antiperovskite Mg3AsN in Pm-3m | r2SCAN meta-GGA | formation energy: -0.89 eV/atom
Sc2Ta3C5 in R-3m | DFT (PBE) | density: 9.89 g cm⁻³ | energy relative to competing phases: -17 meV atom⁻¹ | cohesive energy of the solid: 7.88 eV/atom | electronic density of states at the Fermi level N(E_F): 0.23 per eV per atom
Y4Rh9Si5 in R-3m | r2SCAN meta-GGA | magnetization M: 0.00 μB per atom
Cs2LiInF6 in #166 | r2SCAN meta-GGA | energy relative to competing phases: 11 meV atom⁻¹
TlPd2S3 in #164 | DFT (PBE) | magnetization M: 0.00 μB per atom
Cs3CoF6 in #2, element: Co | r²SCAN+U | V_zz(Co): 22.58 10²¹ V/m² | cobalt quadrupole asymmetry parameter: 0.07 | quadrupolar coupling constant (C_Q) of ⁵⁹Co: 229.3 MHz | highest nuclear quadrupole resonance frequency of cobalt-59: 49.11 MHz
Tl3BS3 in #11 | r²SCAN+rVV10 | magnetization M: 0.00 μB per atom
ZnBrCl in #36 | HSE06+D3 | formation energy: -1.17 eV/atom